DFT results

[GGA-PBE] PbAs2S4 (Pnma): CBM effective mass = 0.26 m₀
[r²SCAN] GeSi5N8 (I-4), +1.5% biaxial strain parallel to (100): CBM effective mass = 0.80 m₀
[r²SCAN] WMoO6 (P4cc) (remark: doubtful): CBM effective mass = 0.29 m₀
[PBEsol+U] Ag6SiCrO8 (R3), on the lattice of Ag6SiMoO8 (remark: doubtful: it relaxed to a cell whose proportions differ from the given one's by over 8%): CBM effective mass = 0.81 m₀
[GGA-PBE] Ga2Al2SnO8 (C2/m), +3% strain along [001], no Poisson relaxation: CBM effective mass = 0.30 m₀
[GFN1-xTB (tight binding)] WMoS4 (Cm), -3.6% biaxial strain parallel to (100) (remark: doubtful): CBM effective mass = 0.77 m₀
[AM05] In2AlN3 (P3m1), -2% biaxial strain parallel to (0001) (remark: doubtful: the gap is so narrow that the bands may be inverted): CBM effective mass = 0.06 m₀
[revPBE] SnO2 (Fd-3m), at 1.5 GPa: CBM effective mass = 0.23 m₀ [measured: SnO2 (P42/mnm) at ambient pressure: electron mass = 0.3 m_e (density-of-states)]
[GGA-PBEsol] CdHgPBr (Pmm2), at p = 4 GPa: CBM effective mass = 0.16 m₀
[GLLB-SC] In2GaP3 (Cm), -0.5% biaxial strain parallel to (001): CBM effective mass = 0.12 m₀
[GGA-PBEsol] K2TaSbO6 (P4/mmm), uniaxial strain ∥ [110]: +1%: CBM effective mass = 0.23 m₀
[LDA] Zn4TeSSe2 (P3m1), -2% biaxial strain in the (0001) plane (remark: doubtful: the gap is so narrow that the bands may be inverted): CBM effective mass = 0.11 m₀
[BLYP] SrAl2SnO6 (R3): CBM effective mass = 0.37 m₀
[WC] Ge3Se2S4 (P-1): CBM effective mass = 0.32 m₀
[GGA-PBE] Cs2HgSe (Pm-3m): CBM effective mass = 0.44 m₀
[GGA-PBE] Sr2CaMoO6 (Fm-3m): CBM effective mass = 0.85 m₀
[r²SCAN] GaAlBN3 (P3m1), at p = 6 GPa: CBM effective mass = 0.40 m₀
[r²SCAN] MoSeTe (P-6m2): CBM effective mass = 0.71 m₀
[LDA] GaAl2P3 (P3m1): CBM effective mass = 0.33 m₀
[PBEsol+D3] CdZnTe2 (P3m1): CBM effective mass = 0.09 m₀
[PBE+D3] Zn2SnGeO6 (R3): CBM effective mass = 0.19 m₀
[GLLB-SC] CaZn2S2Se (Imm2): CBM effective mass = 0.27 m₀
[LDA] Mg6Zn2Te7Se (Imm2), -1.5% biaxial strain in the (001) plane: CBM effective mass = 0.25 m₀
[BLYP] B4AlNAs4 (R3m): CBM effective mass = 0.45 m₀
[GGA-PBEsol] B6N5P (R3), -3.6% biaxial strain parallel to (0001): CBM effective mass = 0.39 m₀
[revPBE] HfSiN2O (Cc): CBM effective mass = 2.38 m₀
[GGA-PBE] SnSrTi2O6 (Amm2): CBM effective mass = 0.80 m₀
[r²SCAN] HfSnO4 (P-421m): CBM effective mass = 0.43 m₀
[LDA] AuLi7O4 (R-3m): CBM effective mass = 1.80 m₀
[LDA] AgLaI4 (Pmc21): CBM effective mass = 0.90 m₀
[r²SCAN] KLaZr2O6 (I-42m), -1.2% biaxial strain in the (001) plane: CBM effective mass = 1.40 m₀
[GGA-PBE] Cs2Zn2Cl3Br3 (P-6m2), +1.2% biaxial strain parallel to (10-10): CBM effective mass = 0.38 m₀